At the r2SCAN+D3(BJ) level, a (100)-oriented surface of Sr-Zn-In-Sn compound SrZnIn2Sn (No. 107) (7.1 Å thin film) (remark: doubtful) shows a density of states within about 0.2 eV of the Fermi level of 0.409 states/eV per atom.